Simulation summary

Formula; System; Theory; Remark; Result
HF-assisted hydrolysis of the Si-Br bond of Si(SiH3)3-Br (cluster model of halogen-etched Si) in water; associative pathway, 3 additional explicit waters, etchant concentration 1 mol/L; r2SCAN-D4/SMD//B3LYP-D4; "this method missed its lab check; rough, as its top isn't a saddle"; "Gibbs free energy barrier at 25 °C (largest rise from the reactants or any preceding minimum, including off-path minima) 46.1 kJ/mol; lg(k/s⁻¹) per bond from Eyring theory at 25 °C and c(etchant) = 1 mol/L 4.7"
the aqueous cleavage of the Si-O bond of Si(OH)2F-OH by F⁻; 3 further explicit waters, etchant at 1 mol/L, associative path; ωB97M-V/C-PCM//B3LYP-D4; this method missed its lab check; "ΔG‡(25 °C, largest rise from reactants or any earlier minimum) 69.4 kJ/mol; lg(k/s⁻¹) per bond from Eyring theory at 25 °C and c(etchant) = 1 mol/L 0.6"
the aqueous oxidation of the Si-Si bond of SiH2(OH)-Si(SiH3)3 (a cluster model of silicon) by peracetic acid; 3 further explicit waters, etchant at 1 mol/L, multistep oxidation; LC-ωPBE-D3(BJ)/SMD//B3LYP-D4; this method missed its lab check; "ΔG‡(25 °C, largest rise from reactants or any earlier minimum) 94.9 kJ/mol; lg(k/s⁻¹) per bond from Eyring theory at 25 °C and c(etchant) = 1 mol/L -3.8"
the aqueous oxidation of the Si-H bond of SiH(SiH3)2-H (a cluster model of silicon) by H2O2 with HF; 3 further explicit waters, etchant at 1 mol/L, its parts already together, one-step oxidation; r2SCAN-D4/SMD//B3LYP-D4; "this method missed its lab check; B3LYP-D4 and ωB97M-V disagree, so the saddle may be misplaced"; "ΔG‡(25 °C, largest rise from reactants or any earlier minimum) 98.0 kJ/mol; per-bond log10 TST rate (rate in s⁻¹) for 1 M preassociated etchant at T = 25 °C -4.4"
cleavage of the Si–H bond in the SiGe cluster model Si(GeH3)2F-H by aqueous F⁻; associative pathway, 3 additional explicit waters, etchant concentration 1 mol/L; PBE0-D3(BJ)/SMD//B3LYP-D4; this method missed its lab check; "ΔG‡(25 °C, largest rise from reactants or any earlier minimum) 91.0 kJ/mol; lg(k/s⁻¹) per bond from Eyring theory at 25 °C and c(etchant) = 1 mol/L -3.1"
hydrolysis of Si(OH)3–OSiH3 (a cluster mimicking SiO2) at the Si–O bond promoted by H3PO4(aq); associative pathway, 3 additional explicit waters, etchant concentration 1 mol/L; ωB97M-V/SMD//B3LYP-D4; this method missed its lab check; "ΔG‡(25 °C, largest rise from reactants or any earlier minimum) 84.5 kJ/mol; lg(k/s⁻¹) per bond from Eyring theory at 25 °C and c(etchant) = 1 mol/L -2.0; log_10 of the second-order transition-state theory rate constant per bond in M⁻¹ s⁻¹ (25 °C, dilute limit) -2.0"
aqueous cleavage of the Si-Si bond of SiH2-SiH2 in the ring SiH2(SiH2)5 (a cluster model of amorphous silicon) by water; associative pathway in pure water, 3 extra explicit H2O; ωB97M-V/C-PCM//B3LYP-D4; this method missed its lab check; "ΔG‡(25 °C, largest rise from reactants or any earlier minimum) 144.6 kJ/mol; base-10 logarithm of the per-bond Eyring rate (s⁻¹) in neat water at 25 °C -12.5"
the aqueous oxidation of the Si-Si bond of SiH2(OH)-SiH2CH3 (a cluster model of carbon-doped silicon) by peracetic acid; 3 further explicit waters, etchant at 1 mol/L, multistep oxidation; r2SCAN-D4/SMD//B3LYP-D4; this method missed its lab check; "ΔG‡(25 °C, largest rise from reactants or any earlier minimum) 61.1 kJ/mol; lg(k/s⁻¹) per bond from Eyring theory at 25 °C and c(etchant) = 1 mol/L 2.1"